DFT results

Q: What does r2SCAN meta-GGA give for an O atom (bonded to 1 In and 3 Zn; 3.79 Å from the defect) at two interstitial H from a split H2 (charge 0; as one H on metal and a hydroxyl; the metals nearest to either H are Zn at 1.8 Å, In at 2.0 Å, Zn at 2.5 Å, In at 2.6 Å and In at 2.6 Å) in amorphous In-Zn oxide (In:Zn = 2:1) (remark: not checked against measurements; a learned potential made the glass; with the core hole its sign may differ)?
A: The initial-state O 1s binding-energy shift (relative to its element's mean in the defect-free film) is 0.30 eV and the initial-state O 1s binding-energy shift (relative to the same atom without the defect) is 0.08 eV.

Task: estimate the HSE06 (partly with r2SCAN force constants) + T-matrix and Boltzmann transport result for Ag$_{\mathrm{Zn}}$ in zincite (zinc oxide) ([defect] = 1×10²⁰ cm⁻³, q = -1, ignoring scattering from mobile carriers) (remark: the same calculation in r2SCAN missed its lab check on dopants that give free carriers; the defect's scattering is probably a little low).
Answer: mean phonon-defect scattering rate (1.5 THz) 260 ns⁻¹, mean phonon-defect scattering rate (2 THz) 33 ns⁻¹, mean phonon-defect scattering rate (3 THz) 57 ns⁻¹ and mean phonon-defect scattering rate (4 THz) 59 ns⁻¹